{"formula": "nitrogen substituting for oxygen in amorphous gallium zinc oxide with Ga:Zn = 1:1", "case": "averaged over 3 sites where the replaced O was coordinated by 1 Ga and 3 Zn", "xc": "DFT-HSE06", "remark": "a learned potential made the glass; not checked against measurements, and a related check on crystals missed; the RPA puts such levels lower in energy", "(−1/+1) charge transition level below the CBM [eV]": 1.24}
{"formula": "fluorine incorporated in place of oxygen in an amorphous oxide of In, Ga and Zn in the atomic ratio 1:1:2", "case": "fourfold O site in the pristine host, with Zn at 1.97 Å and In at 2.12, 2.17 and 2.30 Å", "xc": "DFT-HSE06", "remark": "a learned potential made the glass; not checked against measurements; one site in one model; one of its charges may have a lower form; includes a lasting rearrangement of the glass", "(−1/+1) charge transition level below the CBM [eV]": -0.15}
{"formula": "interstitial H in non-crystalline In-W oxide of metal ratio In:W = 5:1", "case": "sample average", "xc": "HISS", "remark": "a learned potential made the glass; not checked against measurements; single trapped electrons weren't searched, and may be lower in hybrids", "E_CBM − ε(+1/-1) for the lowest-energy site at each q (hydride only at q = -1) [eV]": -0.36, "depth of the thermodynamic transition level ε(+1/-1) below the CBM, using the most stable site for each charge [eV]": -0.01}